We ran PBEsol on HSE06 geometries on the F-Al pair (F$_{O}$–Al$_{Si}$) in alpha-quartz silica (charge -1, spin 1/2, about C1 symmetry, nucleus: O with 1 Si at 1.58 Å and 1 Al at 1.73 Å, 3.31 Å from the atom with the most spin) (remark: this charge is never the stable one) and found that its ¹⁷O A$_{iso}$ is -46.3 MHz, its axial component of the ¹⁷O hyperfine tensor, (A∥ − A$_{iso}$)/2 is -2.81 MHz, its ¹⁷O C$_Q$ is -3.85 MHz and its atomic spin population (Voronoi partitioning) is 0.042 electrons.